r²SCAN+D3(BJ) predicts that trigonal HfSn2S4Se2 (#164) has a CBM effective mass of 0.45 m0. HLE17 gives tetragonal CaSc2Se4 (#97) a CBM effective mass of 1.24 m0. PBEsol gives KMg4As3 (R-3m) a CBM effective mass of 0.12 m0. BLYP gives rhombohedral magnesium metasilicate (MgSiO3) (#155) a CBM effective mass of 0.39 m0. mTASK gives tetragonal CaMg2NP (#123) a CBM effective mass of 0.19 m0. HSE06 gives KAuSi2 (P4/mmm) a CBM effective mass of 0.41 m0. r²SCAN gives cubic BaSrAuAs (#216) a CBM effective mass of 0.16 m0. PBEsol predicts that Na2Sn2O5 (C2/m) has a CBM effective mass of 0.30 m0. TASK gives tetragonal Zn6SeTe5 (#115) a CBM effective mass of 0.16 m0. EV93 predicts that InGa3SbAs3 (Amm2) has a CBM effective mass of 0.04 m0. HSEsol+SOC predicts that InGa2BAs2P2 (Cm) (remark: doubtful) has a CBM effective mass of 0.17 m0. r²SCAN+rVV10 gives monoclinic Ba2CaPbS4 (#10) (remark: doubtful) a CBM effective mass of 0.49 m0.